First-principles data

## intermetallic TaCo3Al2 (P4/mmm, #123)
PBEsol results
remark: doubtful: the average over energy may be far from the value at the Fermi level itself, and can even change the other way
density of states within about 0.4 eV of the Fermi energy: 0.583 states/eV per atom